Computed values

At the r2SCAN+rVV10 level, AlCs<sub>6</sub>Sb<sub>3</sub> [P2<sub>1</sub>/m] shows a conduction-band effective mass of 0.55 m_0.
According to r2SCAN, C<sub>2</sub>O<sub>4</sub>Tl<sub>2</sub> [P2<sub>1</sub>/c] has a conduction-band effective mass of 1.90 m_0.
According to r2SCAN, Ca<sub>6</sub>O<sub>8</sub>Zr [Fm-3m] has a conduction-band effective mass of 0.80 m_0.
According to r2SCAN, K7SrBi2B15O30 [R32] has a conduction-band effective mass of 0.87 m_0.
At the r2SCAN level, O<sub>3</sub>RuSr [C2/m] shows a conduction-band effective mass of 3.30 m_0.
At the r2SCAN+rVV10 level, Li2HgSiTe4 [I-42m] shows a conduction-band effective mass of 0.18 m_0.
According to r2SCAN+rVV10, C<sub>15</sub>H<sub>12</sub>BrNO [P2<sub>1</sub>] has a conduction-band effective mass of 14.00 m_0.
At the r2SCAN+rVV10 level, CeGdI<sub>2</sub>O<sub>2</sub> [P4mm] shows a conduction-band effective mass of 3.30 m_0.
At the r2SCAN level, CsLiNpO3 [Cmcm] shows a conduction-band effective mass of 3.70 m_0.
At the r2SCAN level, O<sub>12</sub>Ti<sub>3</sub>W<sub>2</sub> [Pbcn] shows a conduction-band effective mass of 1.20 m_0.
According to r2SCAN, O<sub>6</sub>SrTeZr [P312] has a conduction-band effective mass of 0.61 m_0.
According to r2SCAN, LiNbO3-type MgTiO3 [R3c] has a conduction-band effective mass of 2.70 m_0.
At the r2SCAN+rVV10 level, F<sub>4</sub>N<sub>2</sub>Sn [P-1] shows a conduction-band effective mass of 1.00 m_0.
At the r2SCAN level, CsAgO2 [Cmcm] shows a conduction-band effective mass of 2.30 m_0.
At the r2SCAN level, Li4SnSe4 [Pnma] shows a conduction-band effective mass of 0.86 m_0.
At the r2SCAN+rVV10 level, KPrSiS4 [P21] shows a conduction-band effective mass of 1.30 m_0.